First-principles data

[PBE] PdPtCd4Zn2 [Pmm2]: DOS within ~0.4 eV of EF = 0.346 states/eV per atom
[PBE+D3(BJ)] Ag3Cu3Sn2 [#6], Ag-site Cd (Cd_Ag) (site 1 of 3), 8.33% Cd: DOS within ~0.4 eV of EF = 0.252 states/eV per atom
[LDA] Co3S4 [#141], Co-site Mg (Mg_Co) (6-fold site), 1 in 12 (remark: doubtful): DOS within ~0.4 eV of EF = 0.703 states/eV per atom
[r²SCAN+rVV10] TaWS4 [P-6m2]: DOS within ~0.4 eV of EF = 0.322 states/eV per atom
[PBEsol] ordered Ta0.6Nb0.4C [#12], neutral Ta on the Nb site (Ta_Nb), 30-atom cell: DOS within ~0.4 eV of EF = 0.328 states/eV per atom
[PBE+D3(BJ)] SnPtTe4 [#10]: DOS within ~0.4 eV of EF = 0.402 states/eV per atom
[revTPSS] ordered HfNi4As0.5P1.5 [#38]: DOS within ~0.4 eV of EF = 0.681 states/eV per atom
[PBEsol] zinc blende Sn0.5Ge0.5, Sn-site Sb (Sb_Sn), 1 in 16 (remark: doubtful): DOS within ~0.4 eV of EF = 0.138 states/eV per atom
[r²SCAN] pyrite-type PdS2 [Pa-3] (remark: doubtful: the average over energy may be far from the value at the Fermi level itself, and can even change the other way): DOS within ~0.4 eV of EF = 0.542 states/eV per atom
[r²SCAN] fcc Co, neutral single vacancy (V_Co), 27-atom cell: DOS within ~0.4 eV of EF = 0.718 states/eV per atom, degree of spin polarisation around EF = -65.54 %, cell spin magnetic moment = 47.72 Bohr magnetons, max. atomic spin moment ms = 1.978 Bohr magnetons
[RPBE] ordered W0.5Mo0.5GeSi [#38], W-site Hf (Hf_W), 25% Hf: DOS within ~0.4 eV of EF = 0.243 states/eV per atom
[PBE+D3] In2NP [#160] (remark: doubtful): DOS within ~0.4 eV of EF = 0.099 states/eV per atom